Simulation summary

amorphous In-Ga oxide (In:Ga = 3:1), O atom (neighbours In at 2.00 Å (which has 5 O), In at 2.07 Å (5 O), In at 2.10 Å (6 O)), defect-free, quenched sample 2 by HSE06 ΔSCF on r2SCAN geometries (remark: not checked against measurements; a learned potential made the glass) => O 1s core-level shift (CLS) from the mean O binding energy in the pristine film -0.19 eV
(101)-oriented α-cristobalite SiO2 with a single-silanol surface concentration of 4.9 × 10¹⁴ cm⁻², O atom (in C7H5O2Ru; bonded to C; one of 2 alike) of the adsorbed product of the step O-H* + RuCpEt(CO)2 → O-Ru(C5H5)(CO)2* + C2H6, surface concentration Γ = 0.61 nm⁻² by r2SCAN ΔSCF on r2SCAN+rVV10 geometries (remark: not checked against measurements; the product may have lower forms) => core-level O 1s binding-energy shift (relative to O bonded to C in gaseous RuCpEt(CO)2) 0.76 eV, initial-state part of the O 1s shift (relative to O bonded to C in gaseous RuCpEt(CO)2) 1.30 eV, final-state (screening) part of the O 1s shift (relative to O bonded to C in gaseous RuCpEt(CO)2) -0.54 eV
amorphous SiO2 on amorphous InGaZnO4 (model 2), O atom (bonded to 1 H at 0.98 Å and 1 Si at 1.66 Å with an angle of 114°; bonded to the added H; 0.5 Å into the amorphous InGaZnO4 from the interface) at an O vacancy with added H (charge +3; 0.4 Å into the amorphous InGaZnO4 from the interface) in a stack by PBEsol ΔSCF on HSE06 geometries (remark: atoms' shifts narrowly missed their lab check; one small model of the interface; includes a wider rearrangement of the stack; atoms move off their sites; the passivant doesn't stay bonded at the defect) => O 1s core-level shift (CLS) referenced to the same atom in the defect-free cell 2.58 eV, O 1s binding-energy shift excluding final-state screening, vs. the same atom with no defect 1.93 eV, final-state (screening) contribution to the O 1s binding energy shift relative to the same atom in the defect-free structure 0.65 eV
clean NiAl(110) slab, O atom (bonded to C, and to Al of the surface; one of 2 alike) of intact adsorbed CO2, surface concentration Γ = 1.08 nm⁻² by RPBE ΔSCF on r2SCAN+rVV10 geometries (remark: not checked against measurements; at best metastable, as a reacted form is lower) => BE(O 1s) + Φ(adsorbate-free surface) − BE(O 1s, O bonded to C in CO2 gas) -5.57 eV
amorphous oxide with a metal composition of In:Ga:Zn = 1:2:1, O atom (neighbours Ga at 1.83 Å (which has 4 O), Ga at 1.85 Å (4 O), Zn at 1.99 Å (5 O); 2.86 Å from the defect) at an O vacancy holding one H (charge +1; as H on metal; the missing O was bonded to 1 In, 2 Ga and 1 Zn; nearest metals Zn at 1.9 Å, In at 2.0 Å, Ga at 2.4 Å, Ga at 2.9 Å and Ga at 3.2 Å) by r2SCAN ΔSCF (remark: not checked against measurements; a learned potential made the glass; includes a lasting rearrangement of the glass; without the cell's charged background, about 0.2 eV higher per unit of positive charge) => O 1s core-level shift (CLS) from the mean O binding energy in the pristine film 0.55 eV
fluorinated (-111) face of monoclinic-phase HfO2 carrying 18.3 fluorine atoms per square nanometer, O atom (bonded to C, and to Hf of the surface) of intact adsorbed Mo(CO)6, surface concentration Γ = 0.76 nm⁻² by HSE06 ΔSCF on r2SCAN+rVV10 geometries (remark: not checked against measurements; the surface is metastable, as it has a lower form; a bond of the surface opens) => core-level O 1s binding-energy shift (relative to O bonded to C in gaseous hexacarbonylmolybdenum) -0.07 eV
amorphous Al2O3 on amorphous InGaZnO4, O atom (bonded to 3 Al at 1.77 to 1.87 Å; 4.3 Å from the defect's centre; 4.6 Å into the amorphous Al2O3 from the interface) at an O vacancy (charge 0; 0.4 Å into the amorphous Al2O3 from the interface) in a stack by HSE06 ΔSCF (remark: atoms' shifts narrowly missed their lab check; one small model of the interface; includes a wider rearrangement of the stack; the band offset between the layers probably has the wrong sign) => O 1s core-electron binding energy shift (ΔCEBE), zeroed at the interior average of the amorphous InGaZnO4 film without the defect -0.31 eV
Si(111) with a full monolayer of H, one bound to each top Si atom, O atom (in OH; bonded to H, and to Si of the surface; one of 2 alike) of reacted H2O2 (split into 2 × OH (on Si)), surface concentration Γ = 0.87 nm⁻² by PBEsol ΔSCF on r2SCAN+rVV10 geometries (remark: not checked against measurements; other products may be lower) => O 1s CLS vs. gaseous H2O2 (O site bonded to H and O) -4.31 eV
HfO2-on-SiO2 dielectric stack on the (001) surface of silicon, O atom (bonded to 2 Si at 1.62 to 1.64 Å with an angle of 177°; 2.6 Å from the defect's centre; 0.2 Å into the Si from the Si/SiO2 interface at the channel's lower face) at an O vacancy (charge 0; 0.9 Å into the amorphous SiO2 from the Si/SiO2 interface at the channel's lower face) in a stack by HSE06 ΔSCF (remark: atoms' shifts narrowly missed their lab check; one small model of the interface) => O 1s core-level shift (CLS) referenced to the same atom in the defect-free cell -0.17 eV
clean (110) surface of molybdenum, O atom (bonded to Ru, and to 3 Mo of the surface; one of 3 alike) of intact adsorbed RuO4, surface concentration Γ = 0.89 nm⁻² by RPBE ΔSCF on r2SCAN+rVV10 geometries (remark: not checked against measurements; partly dissociated, with a bond stretched by over 18%; at best metastable, as a reacted form is lower) => BE(O 1s) + Φ(adsorbate-free surface) − BE(O 1s, O bonded to Ru in RuO4 gas) -3.78 eV
amorphous-phase In2O3, O atom (neighbours In at 2.10 Å (which has 5 O), In at 2.17 Å (5 O), In at 2.27 Å (5 O), In at 2.39 Å (6 O); 2.72 Å from the defect) at an O vacancy (charge 0; the missing O was bonded to 4 In; nearest metals In at 2.0 Å, In at 2.0 Å, In at 2.4 Å, In at 2.7 Å and In at 4.0 Å) by HSE06 ΔSCF on r2SCAN geometries (remark: not checked against measurements; a learned potential made the glass; it may ionize in a larger cell) => O 1s core-level shift (CLS) from the mean O binding energy in the pristine film 0.28 eV
amorphous La2O3 on an amorphous HfO2 substrate, O atom (bonded to 4 La at 2.33 to 2.57 Å; 5.7 Å into the amorphous La2O3 from the interface) in a stack by PBEsol ΔSCF on HSE06 geometries (remark: atoms' shifts narrowly missed their lab check; one small model of the interface) => O 1s chemical shift from the average binding energy in the bulk-like region of the amorphous La2O3 -0.06 eV, initial-state contribution to the O 1s core-level shift relative to the mean line inside the amorphous La2O3 -0.08 eV, screening contribution to the O 1s binding energy shift relative to the average in the amorphous La2O3 interior 0.02 eV
amorphous In-Ga oxide (In:Ga = 1:1), O atom (neighbours Ga at 1.95 Å (which has 5 O), In at 2.08 Å (5 O), In at 2.27 Å (6 O), In at 2.39 Å (6 O)), defect-free, quenched sample 2 by r2SCAN ΔSCF (remark: not checked against measurements; a learned potential made the glass) => O 1s core-level shift (CLS) from the mean O binding energy in the pristine film 0.46 eV
amorphous In-Ga-Zn oxide (In:Ga:Zn = 4:1:1), O atom (neighbours Ga at 1.90 Å (which has 5 O), In at 2.01 Å (5 O), In at 2.07 Å (6 O)), defect-free, quenched sample 3 by r2SCAN ΔSCF (remark: not checked against measurements; a learned potential made the glass) => O 1s core-level shift (CLS) from the mean O binding energy in the pristine film 0.20 eV
a-InGaZnO4 cooled at a rate of 3 × 10¹² K/s, O atom (neighbours Ga at 1.88 Å (which has 4 O), In at 2.19 Å (7 O), In at 2.19 Å (6 O); 3.26 Å from the defect) at an O vacancy holding one H (charge +1; as H on metal; the missing O was bonded to 2 Ga and 1 Zn; nearest metals Ga at 1.7 Å, Zn at 1.8 Å, Ga at 2.1 Å, Zn at 3.6 Å and In at 3.6 Å) by LAK ΔSCF on r2SCAN geometries (remark: not checked against measurements; a learned potential made the glass; includes a lasting rearrangement of the glass; without the cell's charged background, about 0.2 eV higher per unit of positive charge) => O 1s core-level shift (CLS) from the mean O binding energy in the pristine film -0.50 eV
amorphous-phase Ga2O3, O atom (neighbours Ga at 1.82 Å (which has 5 O), Ga at 1.84 Å (4 O), Ga at 1.89 Å (4 O); 3.07 Å from the defect) at an O vacancy (charge +2; the missing O was bonded to 3 Ga; nearest metals Ga at 2.2 Å, Ga at 2.4 Å, Ga at 2.7 Å, Ga at 3.4 Å and Ga at 3.5 Å) by LAK ΔSCF on r2SCAN geometries (remark: not checked against measurements; a learned potential made the glass; without the cell's charged background, about 0.2 eV higher per unit of positive charge) => O 1s core-level shift (CLS) from the mean O binding energy in the pristine film 0.38 eV